Relaxed structures from a DFT study of these cases:
- C on O's site with added H near the interface of amorphous Al2O3 on amorphous In3GaZn2O8
- C on O's site near the interface of amorphous Al2O3 on amorphous In3GaZn2O8

They can include metastable forms and reference structures, such as a clean host or a free molecule. Learned potentials proposed many of the starting structures, and made any amorphous part.

A periodic cell (Al52CGa10HIn30O157Zn20, charge +5), relaxed in r2SCAN:
271
Lattice="11 0 0 0 11 0 0 0 26.1985" pbc="T T T"
In 8.176 3.474 0.241
O 0.379 10.242 0.178
O 7.525 9.488 0.299
In 2.503 3.675 0.532
Zn 6.833 0.249 0.709
Zn 3.549 0.376 0.662
O 5.582 7.184 0.727
Ga 5.719 5.268 1.027
In 3.47 7.429 1.021
O 5.918 3.146 1.082
O 9.547 4.813 1.133
In 9.418 9.304 1.09
In 10.966 6.361 1.205
O 1.343 7.953 1.238
Zn 10.665 2.995 1.407
O 3.83 5.198 1.441
O 3.439 9.658 1.51
O 9.001 2.141 1.656
O 3.376 1.932 1.944
Zn 1.51 9.865 1.856
O 9.361 7.442 2.283
O 1.202 3.458 2.447
O 5.95 0.084 2.463
Zn 8.559 5.417 2.683
O 6.638 5.53 2.717
In 5.392 2.134 2.781
O 0.999 0.358 2.946
O 9.064 10.358 2.855
Ga 1.993 1.88 3.179
O 3.855 7.388 3.177
In 4.681 9.438 3.162
Zn 4.051 5.077 3.388
Zn 8.971 2.463 3.542
O 0.458 6.362 3.542
Ga 10.486 10.794 3.941
O 7.182 1.89 3.973
Zn 2.194 7.021 3.957
Ga 10.131 7.655 3.955
O 9.482 4.306 4.07
O 6.361 8.813 4.177
O 0.307 9.093 4.166
In 7.389 10.656 4.213
O 4.731 3.491 4.256
In 0.61 4.381 4.437
In 6.626 6.764 4.47
O 3.558 10.6 4.487
O 10.11 1.377 4.802
O 2.603 5.252 4.777
O 1.822 2.527 4.903
O 8.758 7.13 5.09
Zn 1.98 9.669 5.055
O 6.931 4.828 5.637
In 6.378 2.723 5.698
O 8.958 10.05 5.724
Zn 4.406 0.368 5.994
O 2.848 8.006 5.97
O 6.48 0.415 6.063
In 3.232 3.788 6.084
In 8.964 4.835 6.118
O 5.479 6.848 6.209
Zn 1.296 1.476 6.446
O 0.015 4.65 6.511
O 4.514 2.224 6.612
O 1.534 10.553 6.639
In 9.198 0.939 6.658
C 2.116 7.3 6.749
O 8.231 2.826 6.83
O 0.887 7.429 6.834
In 8.687 8.366 6.963
Zn 5.939 5.311 7.277
In 4.854 8.363 7.298
H 2.651 6.546 7.355
O 2.052 2.841 7.675
O 9.088 6.41 7.658
O 4.414 10.34 7.688
O 10.924 1.092 7.875
O 4.176 4.698 7.982
Zn 10.999 5.961 7.971
O 6.912 8.726 8.134
Ga 0.574 10.278 8.15
In 6.44 10.917 8.18
O 10.055 9.211 8.505
O 8.369 0.584 8.58
In 3.922 2.561 8.705
O 5.941 1.833 8.929
In 7.803 2.838 8.948
O 6.777 4.782 8.97
In 0.419 2.887 9.145
O 4.01 8.028 9.187
O 9.584 3.951 9.33
Zn 8.482 5.628 9.351
O 1.575 9.732 9.647
O 0.436 6.844 9.736
Zn 2.219 7.592 9.838
In 3.812 10.109 9.832
O 3.194 1.087 10.03
In 4.756 5.231 10.021
Ga 10.175 8.164 10.063
O 5.958 10.328 10.263
In 9.21 0.232 10.439
O 1.904 3.587 10.425
O 8.556 7.266 10.423
In 6.697 8.379 10.357
O 10.84 1.417 10.578
O 4.614 3.283 10.68
Zn 1.429 0.381 10.79
Zn 5.921 1.734 10.944
O 7.911 1.831 10.958
O 3.052 6.3 11.088
O 5.924 6.553 11.096
O 9.91 9.497 11.404
Ga 3.116 2.55 11.628
In 1.549 5.045 11.935
O 3.613 9.491 11.919
Zn 7.991 6.368 12.18
In 9.093 2.885 12.27
In 4.422 7.46 12.31
O 2.12 1.143 12.413
O 10.745 4.052 12.453
O 6.209 8.674 12.55
O 7.825 4.564 12.564
O 5.146 1.32 12.657
Zn 5.369 10.417 12.769
O 2.974 3.874 12.911
O 9.997 1.261 13.311
Ga 9.924 8.993 13.258
O 8.632 7.671 13.408
O 0.612 8.328 13.57
In 2.415 9.508 13.646
Ga 0.822 1.397 13.665
O 0.998 5.624 14.012
O 3.366 7.577 13.997
Ga 5.852 2.09 14.173
Al 10.935 4.26 14.207
O 7.724 2.433 14.267
O 5.658 3.922 14.27
Al 7.452 4.29 14.29
Zn 3.801 4.446 14.461
In 7.093 8.575 14.553
O 6.258 10.506 14.602
O 1.191 10.883 14.611
O 0.85 2.864 14.741
O 9.358 9.918 14.777
O 9.358 4.561 14.937
Al 0.75 7.102 14.872
In 9.111 1.075 15.259
O 7.225 5.783 15.319
O 10.179 7.27 15.739
O 3.057 9.441 15.689
O 5.215 1.633 15.888
O 4.003 5.821 15.895
Al 8.919 6.017 15.931
Al 3.609 7.687 15.858
O 5.587 7.745 15.903
Al 6.062 0.101 16.248
O 1.873 6.957 16.189
O 2.953 3.578 16.268
Al 9.745 8.956 16.27
Al 1.787 10.528 16.295
Al 5.723 5.914 16.389
Al 1.168 2.68 16.534
O 8.056 8.476 16.584
O 10.318 2.105 16.709
Al 2.298 5.253 16.673
O 7.745 0.442 16.757
O 2.005 1.171 16.844
Al 4.497 2.925 16.939
O 0.233 9.724 16.933
O 0.558 4.38 16.966
O 5.695 4.235 17.208
Al 9.721 3.631 17.433
O 5.455 9.895 17.369
O 8.832 5.205 17.49
Al 6.51 8.332 17.469
O 7.985 2.928 17.823
O 3.81 7.805 17.833
O 6.577 6.472 17.954
Al 7.219 4.509 18.113
O 2.535 10.285 18.186
Al 7.852 1.269 18.331
Al 4.048 9.456 18.331
O 4.141 2.063 18.411
O 2.463 5.364 18.422
Al 2.474 1.173 18.676
O 1.355 2.641 18.729
Al 0.77 9.655 18.672
Al 2.656 7.023 18.917
Al 1.056 4.438 19.107
O 6.411 0.658 19.174
O 10.135 3.563 19.225
O 1.273 8.046 19.177
O 6.788 8.627 19.226
O 10.104 9.149 19.299
O 9.269 0.936 19.351
O 0.75 0.276 19.521
Al 10.824 1.91 19.513
O 10.979 5.803 19.517
Al 7.171 6.9 19.675
Al 4.993 1.606 19.919
O 7.461 4.799 19.873
Al 10.611 7.503 19.944
Al 9.373 5.11 20.041
O 8.867 6.881 20.076
O 4.487 9.438 20.128
Al 6.334 10.069 20.28
Al 9.418 10.418 20.264
O 3.285 0.941 20.375
O 3.401 6.853 20.5
O 5.823 2.925 20.9
O 1.813 4.361 20.868
O 5.892 6.476 20.852
O 7.918 10.266 21.084
Al 4.774 7.843 21.248
O 0.402 1.978 21.251
Al 6.066 4.732 21.271
Al 0.916 0.264 21.4
O 5.497 0.438 21.405
Al 3.732 10.55 21.467
Al 2.913 5.564 21.582
O 2.025 9.893 21.553
O 0.094 7.496 21.665
O 10.37 10.503 21.73
O 9.722 4.753 21.768
O 6.113 8.827 21.97
Al 1.348 3.158 22.072
Al 6.364 1.803 22.203
O 4.33 4.667 22.18
Al 1.67 8.215 22.377
Al 0.138 5.83 22.553
O 3.6 8.313 22.573
Al 7.55 9.513 22.625
O 8.065 2.18 22.682
O 7.106 4.829 22.81
O 1.906 6.383 22.766
O 2.752 2.458 22.946
Al 8.656 3.904 22.896
O 0.689 4.142 23.321
O 3.888 10.926 23.313
Al 10.466 10.093 23.419
O 0.94 0.505 23.471
Al 4.093 3.484 23.468
O 9.005 8.928 23.465
O 6.995 10.94 23.643
O 5.523 2.43 23.651
Al 2.59 0.946 23.861
O 0.732 8.89 23.866
O 10.229 6.042 24.085
Al 8.264 1.171 24.167
Al 6.561 5.776 24.223
O 4.987 6.412 24.195
Al 4.082 7.859 24.184
Al 5.328 10.701 24.304
Al 9.313 7.463 24.446
O 9.75 0.348 24.586
O 9.226 3.657 24.562
O 7.597 7.126 24.838
Al 10.919 4.277 24.881
O 5.314 9.035 24.854
Al 0.427 0.847 25.325
O 3.978 3.437 25.264
O 2.743 8.006 25.325
Al 5.578 2.524 25.535
O 2.27 0.943 25.567
O 7.359 1.751 25.57
O 6.613 4.696 25.63
Al 1.025 8.586 25.606
O 5.129 0.719 25.769
O 0.327 2.6 25.801
Al 6.531 8.188 25.837
O 10.257 7.914 25.898
O 1.034 5.082 26.111

A periodic cell (Al52CGa10HIn30O157Zn20, charge +5), relaxed in r2SCAN:
271
Lattice="11 0 0 0 11 0 0 0 26.1985" pbc="T T T"
In 8.158 3.428 0.226
O 0.395 10.209 0.203
O 7.521 9.426 0.335
In 2.509 3.609 0.533
Zn 3.542 0.285 0.632
Zn 6.854 0.217 0.673
O 5.562 7.161 0.765
Ga 5.722 5.236 1.038
In 3.429 7.358 1.049
O 5.914 3.083 1.069
O 9.553 4.737 1.138
In 10.982 6.277 1.224
O 1.316 7.898 1.233
In 9.401 9.206 1.162
Zn 10.64 2.923 1.354
O 3.832 5.14 1.441
O 3.436 9.601 1.547
O 8.967 2.085 1.657
O 3.402 1.836 1.941
Zn 1.481 9.782 1.879
O 9.387 7.336 2.346
O 6.014 0.037 2.447
O 1.179 3.297 2.42
Zn 8.589 5.28 2.716
O 6.675 5.485 2.722
In 5.409 2.077 2.779
O 9.174 10.298 2.913
Ga 2.006 1.765 3.147
In 4.787 9.322 3.103
O 3.833 7.312 3.208
O 1.182 0.115 3.256
Zn 4.073 5.11 3.402
Zn 9.064 2.343 3.548
O 0.538 6.199 3.533
O 7.218 1.833 3.985
Ga 10.236 7.481 3.987
O 9.524 4.222 4.129
O 6.51 8.757 4.085
O 4.836 3.512 4.232
Zn 2.221 6.978 4.23
O 0.414 8.887 4.233
In 7.459 10.623 4.181
Ga 10.485 10.559 4.21
In 0.664 4.242 4.471
In 6.738 6.739 4.47
O 3.882 10.508 4.574
O 10.13 1.284 4.839
O 2.634 5.136 4.805
Zn 2.127 9.846 4.835
O 1.938 2.447 4.858
O 8.875 7.032 5.185
In 6.513 2.852 5.629
O 7.059 4.913 5.679
O 9.16 9.955 5.711
Zn 4.697 0.385 6.026
O 2.807 7.981 5.983
In 3.334 3.692 6.074
O 6.819 0.356 6.195
In 9.113 4.864 6.194
O 5.501 6.921 6.168
Zn 1.321 1.366 6.304
O 1.44 10.437 6.493
O 4.76 2.23 6.598
O 0.051 4.226 6.647
In 9.087 0.89 6.682
O 0.963 6.986 6.738
O 8.28 2.869 6.891
C 1.959 7.703 6.893
In 8.85 8.298 7.023
Zn 5.933 5.374 7.231
In 4.921 8.423 7.305
O 2.254 2.58 7.612
O 10.923 1.113 7.721
O 4.557 10.413 7.742
O 9.394 6.364 7.776
H 2.168 8.142 7.879
O 4.251 4.658 7.963
Ga 0.579 10.354 8.091
O 7.016 8.715 8.156
In 6.609 10.911 8.338
Zn 0.275 5.959 8.404
O 10.173 9.192 8.486
In 0.326 3.051 8.587
In 4.059 2.569 8.702
O 8.518 0.636 8.793
O 6.808 4.895 8.928
O 6.006 1.835 9.024
In 7.806 2.889 8.963
O 4.139 8.119 9.239
O 1.322 4.66 9.423
Zn 8.485 5.758 9.391
O 9.459 4.026 9.617
O 1.655 10.032 9.572
In 3.851 10.217 9.851
In 4.896 5.296 9.985
Zn 2.402 7.715 10.019
O 0.596 7.182 10.092
O 3.329 1.232 10.184
Ga 10.222 8.367 10.169
O 10.947 1.863 10.407
In 6.719 8.429 10.385
O 5.977 10.368 10.361
O 8.617 7.41 10.453
Zn 1.446 0.699 10.625
O 4.591 3.385 10.702
In 9.359 0.541 10.82
Zn 6.032 1.959 11.033
O 7.938 2.051 11.057
O 3.255 6.278 11.082
O 6.037 6.588 11.156
In 1.633 5.006 11.435
O 9.995 9.669 11.517
In 9.431 3.362 11.756
Ga 3.461 2.294 11.921
O 3.599 9.459 11.889
Zn 7.98 6.471 12.206
O 2.093 1.057 12.421
In 4.507 7.447 12.399
O 7.899 4.628 12.462
O 10.933 4.552 12.473
O 6.21 8.726 12.587
O 5.036 1.416 12.659
O 2.791 3.811 12.733
Zn 5.317 10.45 12.735
O 9.94 1.427 12.984
Ga 9.956 9.003 13.322
O 8.615 7.745 13.443
Ga 0.72 1.347 13.59
O 0.586 8.21 13.641
In 2.346 9.489 13.593
O 3.317 7.595 13.984
O 5.568 3.976 14.054
Ga 5.801 2.151 14.245
Al 0.029 4.337 14.234
Al 7.453 4.296 14.16
Zn 3.666 4.476 14.335
O 7.62 2.488 14.372
O 6.194 10.635 14.548
In 7.084 8.697 14.568
O 1.042 10.83 14.553
O 0.735 2.799 14.674
O 1.226 5.483 14.736
O 9.384 4.633 14.794
O 9.323 9.999 14.774
Al 0.732 7.14 15.07
In 9.021 1.148 15.168
O 7.186 5.751 15.242
O 3.053 9.528 15.609
O 3.935 5.851 15.796
O 10.101 7.306 15.809
O 5.558 7.766 15.837
O 5.094 1.669 15.89
Al 8.884 5.979 15.869
Al 3.597 7.755 15.851
Al 5.986 0.15 16.238
O 2.856 3.588 16.167
Al 1.728 10.533 16.248
Al 5.667 5.913 16.301
Al 9.668 9.016 16.309
O 1.884 7.191 16.369
Al 1.077 2.659 16.486
Al 2.162 5.308 16.477
O 10.223 2.08 16.644
O 7.966 8.588 16.575
O 7.673 0.472 16.711
O 1.942 1.17 16.802
Al 4.37 2.975 16.926
O 0.193 9.74 16.919
O 0.436 4.297 17.047
O 5.624 4.244 17.129
O 5.395 9.92 17.333
O 8.764 5.151 17.412
Al 6.421 8.333 17.448
Al 9.652 3.58 17.458
O 7.904 2.906 17.838
O 3.876 7.827 17.824
O 6.538 6.468 17.884
Al 7.149 4.5 18.058
O 2.497 10.285 18.152
Al 7.802 1.241 18.312
O 2.409 5.351 18.271
Al 4.019 9.479 18.34
O 4.073 2.091 18.399
Al 2.42 1.163 18.657
O 1.286 2.593 18.735
Al 0.744 9.633 18.653
Al 2.63 7.002 18.797
Al 1.027 4.42 19.002
O 6.357 0.635 19.159
O 10.039 3.512 19.246
O 1.254 8.028 19.154
O 6.723 8.609 19.203
O 9.227 0.894 19.327
O 10.069 9.115 19.258
O 0.707 0.236 19.533
Al 10.774 1.885 19.541
O 10.941 5.762 19.486
Al 7.131 6.874 19.628
O 7.4 4.808 19.824
Al 4.952 1.604 19.893
Al 10.589 7.468 19.908
Al 9.331 5.083 20.024
O 8.833 6.859 20.028
O 4.446 9.439 20.126
Al 9.395 10.377 20.243
O 3.258 0.924 20.35
Al 6.298 10.05 20.277
O 3.368 6.824 20.413
O 1.804 4.321 20.796
O 5.86 6.469 20.829
O 5.792 2.919 20.875
O 7.894 10.219 21.064
Al 6.029 4.728 21.247
Al 4.724 7.821 21.207
O 0.368 1.94 21.267
Al 0.883 0.225 21.41
O 5.47 0.434 21.399
Al 2.88 5.543 21.506
Al 3.707 10.551 21.455
O 0.055 7.478 21.638
O 2.01 9.866 21.555
O 10.338 10.456 21.723
O 9.668 4.75 21.759
Al 1.341 3.143 22.026
O 6.062 8.814 21.953
Al 6.332 1.805 22.179
O 4.296 4.66 22.152
Al 1.644 8.176 22.355
Al 0.099 5.808 22.529
O 3.569 8.236 22.565
Al 7.523 9.459 22.603
O 8.039 2.146 22.668
O 1.87 6.34 22.707
O 7.067 4.8 22.797
O 2.735 2.441 22.929
Al 8.621 3.877 22.884
O 0.657 4.112 23.278
O 3.866 10.893 23.305
Al 10.431 10.024 23.407
O 0.934 0.456 23.47
Al 4.07 3.481 23.454
O 8.974 8.866 23.45
O 5.502 2.419 23.635
O 6.985 10.877 23.638
Al 2.579 0.932 23.854
O 0.704 8.836 23.867
Al 8.247 1.111 24.137
O 10.232 6.02 24.087
Al 6.537 5.735 24.227
O 4.955 6.348 24.234
Al 4.054 7.8 24.183
Al 5.313 10.641 24.279
O 9.196 3.651 24.547
Al 9.29 7.422 24.461
O 9.732 0.285 24.568
O 7.572 7.085 24.846
O 5.295 8.981 24.849
Al 10.907 4.233 24.85
Al 0.411 0.79 25.302
O 3.965 3.396 25.254
O 2.724 7.959 25.337
O 7.351 1.708 25.54
Al 5.557 2.471 25.518
O 2.264 0.933 25.568
O 6.608 4.669 25.645
Al 1.002 8.54 25.611
O 5.122 0.663 25.747
O 0.275 2.541 25.752
Al 6.508 8.146 25.849
O 10.228 7.874 25.922
O 1.03 5.004 26.108

A periodic cell (Al52CGa10HIn30O157Zn20, charge +7), relaxed in r2SCAN:
271
Lattice="11 0 0 0 11 0 0 0 26.1985" pbc="T T T"
O 0.409 10.083 0.243
In 8.373 3.456 0.281
O 7.575 9.324 0.292
In 2.606 3.696 0.403
Zn 6.848 0.064 0.679
Zn 3.531 0.297 0.654
O 5.651 7.057 0.687
O 9.266 5.174 1.022
O 6.013 3.132 1.105
Ga 5.802 5.164 1.056
In 0.119 6.05 1.11
In 3.584 7.417 1.145
In 9.468 9.117 1.064
O 1.42 7.675 1.274
O 3.87 5.159 1.429
Zn 0.099 2.651 1.544
O 3.301 9.686 1.727
O 3.3 2.054 1.787
O 9.245 2.326 1.825
Zn 1.382 9.62 1.973
O 0.998 4.302 2.297
O 5.911 10.919 2.469
O 0.872 1.059 2.551
In 5.391 1.972 2.623
O 9.595 7.525 2.595
O 8.923 10.491 2.602
Zn 8.588 5.762 2.725
O 6.672 5.474 2.766
O 4.3 7.392 3.228
Ga 10.415 0.261 3.35
Zn 3.693 4.657 3.256
Ga 2.46 1.633 3.413
In 4.341 9.6 3.544
Zn 8.743 2.725 3.591
O 0.33 9.606 3.652
O 7.073 1.886 3.991
O 4.482 3.148 4.069
In 7.35 10.675 4.127
O 9.429 4.481 4.163
In 6.24 6.969 4.192
Ga 9.878 8.326 4.224
O 3.517 0.401 4.306
In 0.537 4.395 4.314
O 9.927 1.353 4.774
O 1.645 2.592 4.828
O 2.541 5.213 4.763
O 6.034 9.097 4.752
Zn 3.363 6.877 4.929
O 8.182 6.93 5.095
Zn 1.403 9.083 5.266
O 8.954 9.651 5.314
O 3.271 8.706 5.41
O 0.075 7.661 5.503
In 5.818 2.499 5.618
Zn 0.682 1.319 5.862
In 8.619 4.928 6.046
O 5.144 6.636 6.069
O 6.907 0.621 6.215
Zn 3.383 0.413 6.276
O 6.699 4.206 6.322
O 1.533 10.607 6.446
In 2.555 3.881 6.473
O 0.425 4.564 6.478
In 8.919 0.969 6.651
O 4.019 2.273 6.682
In 8.584 8.24 6.839
In 4.926 8.571 6.823
Zn 0.17 6.422 6.935
O 9.033 3.073 7.192
Zn 5.621 5.275 7.484
O 10.77 1.022 7.568
O 9.238 6.334 7.555
O 4.372 10.433 7.641
O 6.852 8.786 7.899
Ga 0.523 10.362 8.004
O 3.8 4.835 8.058
O 1.855 2.776 8.167
In 6.394 10.961 8.175
O 10.118 9.11 8.269
In 10.862 3.121 8.47
O 1.289 6.796 8.566
O 8.336 0.601 8.774
O 5.898 1.941 8.753
In 3.9 2.715 8.805
In 7.701 2.963 8.858
O 4.374 8.031 9.041
Zn 3.375 6.373 9.114
O 6.721 4.865 9.192
Zn 8.48 5.783 9.267
O 1.49 10.169 9.528
C 0.772 6.277 9.64
O 9.391 4.127 9.696
In 3.616 10.039 9.727
O 1.074 5.095 9.989
In 6.344 8.293 10.013
Ga 9.942 8.472 9.985
O 3.423 1.136 10.146
O 8.333 7.512 10.221
O 5.822 10.364 10.201
O 10.719 1.871 10.281
Zn 1.413 0.966 10.383
O 0.03 6.992 10.425
Zn 5.863 1.381 10.733
O 4.628 3.247 10.745
In 9.17 0.548 10.769
O 7.713 2.151 11.004
H 2.353 7.463 11.147
O 2.88 6.648 11.158
O 5.926 6.527 11.282
In 6.087 4.464 11.367
O 9.85 9.666 11.405
In 9.437 3.29 11.683
Ga 3.489 2.248 11.948
O 3.625 9.48 11.867
Zn 7.895 6.766 12.085
O 1.984 1.203 12.238
In 1.602 5.165 12.168
O 7.928 4.785 12.369
In 4.534 7.521 12.431
O 6.262 8.744 12.529
O 5.05 1.337 12.647
O 10.947 4.093 12.66
Zn 5.305 10.403 12.749
O 3.066 3.868 12.78
O 9.867 1.293 12.933
Ga 9.963 9.065 13.23
O 8.677 7.759 13.442
Ga 0.673 1.346 13.481
O 0.597 8.275 13.522
In 2.359 9.503 13.541
O 5.742 3.974 13.679
O 3.292 7.561 13.955
Ga 5.935 2.105 14.127
Al 7.617 4.346 14.147
O 1.183 5.602 14.196
O 7.716 2.533 14.342
Zn 3.881 4.425 14.404
Al 0.053 4.248 14.509
In 7.126 8.715 14.536
O 6.265 10.658 14.526
O 1.116 10.864 14.483
O 0.851 2.685 14.66
O 9.375 9.996 14.747
O 9.351 4.669 14.775
Al 0.76 7.144 14.911
In 9.072 1.116 15.137
O 7.196 5.764 15.212
O 3.072 9.488 15.56
O 10.175 7.298 15.739
O 5.21 1.721 15.804
O 4.02 5.835 15.768
Al 3.614 7.733 15.815
O 5.598 7.784 15.815
Al 8.897 6.042 15.861
O 2.985 3.582 16.139
Al 6.036 0.164 16.219
O 1.905 7.049 16.213
Al 1.781 10.53 16.192
Al 5.731 5.956 16.311
Al 9.747 8.995 16.256
Al 1.171 2.633 16.455
O 0.536 4.396 16.466
Al 2.258 5.267 16.506
O 8.049 8.522 16.528
O 10.274 2.105 16.614
O 7.731 0.462 16.688
O 2.034 1.147 16.774
Al 4.475 2.949 16.913
O 0.262 9.728 16.869
O 5.692 4.252 17.079
O 5.445 9.908 17.298
Al 9.61 3.543 17.412
O 8.812 5.145 17.376
Al 6.508 8.349 17.425
O 7.924 2.892 17.824
O 3.868 7.788 17.777
O 6.595 6.473 17.868
Al 7.191 4.506 18.046
O 2.568 10.253 18.113
Al 7.849 1.216 18.302
O 2.408 5.322 18.274
Al 4.077 9.438 18.32
O 4.16 2.062 18.369
Al 2.489 1.133 18.618
O 1.341 2.664 18.564
Al 0.817 9.624 18.61
Al 2.687 6.971 18.834
O 6.417 0.6 19.133
O 10.139 3.525 19.14
O 1.308 8.004 19.107
Al 1.163 4.397 19.191
O 6.804 8.606 19.176
O 10.148 9.121 19.234
O 9.293 0.883 19.29
O 0.805 0.264 19.442
Al 10.839 1.868 19.448
O 0.047 5.731 19.528
Al 7.198 6.872 19.622
O 7.471 4.797 19.795
Al 5.028 1.577 19.887
Al 10.663 7.466 19.895
Al 9.395 5.071 19.989
O 8.916 6.843 19.955
O 4.506 9.393 20.103
Al 9.438 10.362 20.225
O 3.32 0.91 20.315
Al 6.356 10.017 20.284
O 3.439 6.771 20.423
O 1.974 4.246 20.813
O 5.933 6.443 20.817
O 5.888 2.876 20.868
O 7.951 10.22 21.067
O 0.465 1.937 21.156
Al 6.116 4.69 21.244
Al 4.796 7.791 21.228
Al 0.946 0.209 21.37
O 5.527 0.401 21.367
Al 3.774 10.528 21.43
O 2.074 9.843 21.511
Al 2.988 5.514 21.568
O 0.119 7.467 21.622
O 9.731 4.696 21.696
O 10.408 10.43 21.68
O 6.138 8.803 21.927
Al 1.449 3.058 22.015
Al 6.448 1.733 22.169
O 4.399 4.609 22.168
Al 1.705 8.151 22.353
Al 0.142 5.767 22.494
O 3.617 8.198 22.565
Al 7.584 9.463 22.622
O 8.143 2.104 22.65
O 1.908 6.297 22.699
O 7.156 4.757 22.77
O 2.827 2.37 22.922
Al 8.707 3.838 22.858
O 0.698 4.034 23.196
O 3.95 10.851 23.282
O 0.973 0.45 23.385
Al 4.189 3.381 23.427
O 9.04 8.834 23.448
Al 10.5 9.989 23.376
O 5.622 2.335 23.631
O 7.058 10.902 23.644
Al 2.625 0.841 23.814
O 0.791 8.815 23.87
O 10.222 5.927 24.004
Al 8.349 1.144 24.185
Al 6.596 5.666 24.208
O 5.057 6.384 24.178
Al 4.13 7.82 24.197
Al 5.383 10.686 24.311
Al 9.35 7.349 24.436
O 9.292 3.502 24.517
O 9.816 0.237 24.575
Al 10.987 4.085 24.773
O 7.641 7.008 24.809
O 5.374 9.003 24.842
O 4.087 3.379 25.209
Al 0.471 0.706 25.321
O 2.843 7.998 25.401
O 2.291 0.751 25.508
Al 5.741 2.558 25.523
O 7.487 1.693 25.648
O 6.639 4.507 25.558
Al 1.088 8.45 25.62
O 5.189 0.691 25.806
O 0.354 2.461 25.806
O 1.133 4.959 25.841
Al 6.565 8.066 25.779
O 10.331 7.75 25.895
